* VSnS4 (No. 12), 2D form, 1L: DFT-LDA magnetic moment 0.1 Bohr magnetons per atom
* NbCrP (No. 62), (001) surface, 3.7 Å thick: PBE+rVV10L magnetic moment 0.2 Bohr magnetons per atom
* MnCoSeTe (No. 156): GGA-PBE magnetic moment 1.3 Bohr magnetons per atom
* Co3NiCu (No. 44): GGA-PBE magnetic moment 1.1 Bohr magnetons per atom